{"formula": "Ir6Zn5Ge", "sg": "Cmmm", "case": "(010) surface, 19.1 Å film", "xc": "DFT-HSE06", "electron work function [eV]": 4.88}
{"formula": "tetragonal PdZrAs2(100) surface", "sg": "P4/nmm, #129", "case": "film thickness 9.7 Å", "xc": "DFT-r2SCAN", "electron work function [eV]": 4.53}
{"formula": "tetragonal Pd5Ni(110) surface", "sg": "P4/mmm, #123", "case": "film thickness 7.7 Å", "xc": "DFT-HSE06", "electron work function [eV]": 4.88}
{"formula": "Heusler TiPd2In(110) surface", "case": "film thickness 4.5 Å", "xc": "DFT-r2SCAN", "electron work function [eV]": 4.28}
{"formula": "tetragonal HfPt2Au(110) surface", "sg": "P4/mmm, #123", "case": "film thickness 7.3 Å", "xc": "DFT-PBEsol", "electron work function [eV]": 4.89}
{"formula": "tetragonal CaPt3Si(100) surface", "sg": "I4mm, #107", "case": "film thickness 4.0 Å", "xc": "DFT-PBEsol", "remark": "doubtful", "electron work function [eV]": 4.37}
{"formula": "tetragonal RhGaO4(100) surface", "sg": "I41md, #109", "case": "film thickness 9.5 Å", "xc": "DFT-PBEsol", "electron work function [eV]": 6.90}
{"formula": "Ni4Zn", "case": "(110) film, about 12 Å thick ({210} on the underlying cubic axes)", "xc": "DFT-HSE06", "remark": "doubtful", "electron work function [eV]": 4.15}
{"formula": "monoclinic La2Fe2P2N(110) surface", "sg": "C2/m, #12", "case": "film thickness 10.4 Å", "xc": "DFT-PBEsol", "electron work function [eV]": 2.23}
{"formula": "ScSi", "sg": "Pnma", "case": "(001) surface, 7.9 Å film", "xc": "TASK", "electron work function [eV]": 3.58}
{"formula": "HfSeTe", "case": "neutral Se vacancy (site 2 of 3) in a sheet, 27-atom cell", "xc": "DFT-r2SCAN", "remark": "doubtful", "electron work function [eV]": 4.52}
{"formula": "monoclinic Pd8SbSe2(100) surface", "sg": "C2/m, #12", "case": "film thickness 13.9 Å", "xc": "DFT-HSE06", "remark": "doubtful: the k-mesh, or the interpolation on it, may be too coarse", "electron work function [eV]": 4.81}
{"formula": "hexagonal Y3PdAl5(10-10) surface", "sg": "P-62m, #189", "case": "film thickness 6.0 Å", "xc": "r²SCAN+SOC", "electron work function [eV]": 3.21}
{"formula": "tetragonal Nb8W(110) surface", "sg": "I4/mmm, #139", "case": "film thickness 20.8 Å", "xc": "GAM", "electron work function [eV]": 4.39}
{"formula": "cubic AuBi(110) surface", "sg": "Fm-3m, #225", "case": "film thickness 18.6 Å", "xc": "DFT-r2SCAN", "electron work function [eV]": 4.50}
{"formula": "TaNbN2", "sg": "P-6m2", "case": "(11-20) surface, 7.3 Å film", "xc": "DFT-PBEsol", "electron work function [eV]": 4.29}
{"formula": "cubic YAuCuIn(110) surface", "sg": "F-43m, #216", "case": "film thickness 7.1 Å", "xc": "rMS-RPBEl", "electron work function [eV]": 3.62}
{"formula": "Ru4RhAl5", "case": "(110) slab, approximately 9 Å thick, {310} in cubic notation, with gallium replacing the outermost aluminum", "xc": "HSE12s+SOC", "electron work function [eV]": 4.18}
{"formula": "tetragonal AuAg8(100) surface", "sg": "I4/mmm, #139", "case": "film thickness 4.3 Å", "xc": "vdW-DF", "remark": "doubtful", "electron work function [eV]": 4.05}
{"formula": "monoclinic CuSn2As3(010) surface", "sg": "Cc, #9", "case": "film thickness 12.4 Å", "xc": "r²SCAN+D3(BJ)", "electron work function [eV]": 4.57}
{"formula": "monoclinic Ta6Ru5Rh(100) surface", "sg": "C2/m, #12", "case": "film thickness 6.2 Å", "xc": "DFT-HSE06", "electron work function [eV]": 4.63}
{"formula": "tetragonal HfZrSn(100) surface", "sg": "P4/nmm, #129", "case": "film thickness 10.2 Å", "xc": "DFT-r2SCAN", "electron work function [eV]": 3.95}
{"formula": "orthorhombic PuNiC2(010) surface", "sg": "Amm2, #38", "case": "film thickness 4.5 Å", "xc": "DFT-r2SCAN", "electron work function [eV]": 3.69}
{"formula": "MnNi3Ga", "sg": "C2/c", "case": "(001) surface, 8.2 Å film", "xc": "DFT-r2SCAN", "remark": "doubtful", "electron work function [eV]": 4.73}
{"formula": "cubic TiNb2Sn(110) surface", "sg": "F-43m, #216", "case": "film thickness 9.3 Å", "xc": "DFT-r2SCAN", "electron work function [eV]": 4.32}
{"formula": "rhombohedral Y4PdCu2Zn(11-20) surface", "sg": "R-3m, #166", "case": "film thickness 9.8 Å", "xc": "DFT-PBEsol", "electron work function [eV]": 3.33}
{"formula": "tetragonal ordered Mg0.8Zn0.2In(101) surface", "sg": "P4/mmm, #123", "case": "film thickness 12.6 Å", "xc": "DFT-r2SCAN", "electron work function [eV]": 3.82}
{"formula": "tetragonal La4Ag3Sn(100) surface", "sg": "I4/mmm, #139", "case": "film thickness 13.5 Å", "xc": "r²SCAN+SOC", "electron work function [eV]": 3.10}
{"formula": "tetragonal SrScIn(100) surface", "sg": "P4/nmm, #129", "case": "film thickness 7.4 Å", "xc": "DFT-PBEsol", "electron work function [eV]": 3.27}
{"formula": "monoclinic NiAu2Sn4(001) surface", "sg": "C2/m, #12", "case": "film thickness 17.3 Å", "xc": "r²SCAN+rVV10", "electron work function [eV]": 4.63}
{"formula": "orthorhombic YHfNi2Al4(010) surface", "sg": "Amm2, #38", "case": "film thickness 4.1 Å", "xc": "AM05", "electron work function [eV]": 3.74}
{"formula": "hexagonal ZrIrAs(10-10) surface", "sg": "P-62m, #189", "case": "film thickness 5.7 Å", "xc": "DFT-r2SCAN", "remark": "doubtful: the cells may differ in a second way, such as a distortion that only some of them made, so their differences needn't come from the stated change", "electron work function [eV]": 3.73}